CdZn2Se3 (No. 44), (010) surface, 12.5 Å film / DFT-PBE / surface formation energy: 0.30 J/m^2
PbCdTe2 (No. 160) / PBE+D3(BJ) / elastic stiffness constant C13: 8.87 GPa / elastic stiffness constant C33: 25.58 GPa / elastic stiffness constant C44: 2.09 GPa / Voigt-Reuss-Hill Poisson ratio ν_VRH: 0.353
alpha-quartz silica, (0001) surface, 9.1 Å film / PBE0@PBE / calculated E_g: 6.40 eV; vs experiment: bulk SiO2 (quartz, P3121): band gap = 9.0 eV (approximate)
ThPd (No. 62), (001) surface, 14.5 Å film / rVV10 (remark: doubtful: it includes the strain energy of another functional's geometry) / surface formation energy: 1.57 J/m^2
BaAg2TiSe4 (I222), (010) surface, 11.2 Å film / DFT-PBE / conduction band minimum below the vacuum level: 4.81 eV
ordered Sn0.25Ge0.75Se0.75Te0.25 (No. 6), neutral Te vacancy, 32-atom cell, from the pure elements / rVV10 / energy of formation: 1.76 eV
LiRhAl2 (No. 225), (110) surface, 8.5 Å film / DFT-PBEsol / surface formation energy: 1.48 J/m^2
pyrite-type copper diselenide, Co dopant on a Cu site, 1 in 8 / DFT-r2SCAN / density of states within about 0.4 eV of the Fermi energy: 0.519 states/eV per atom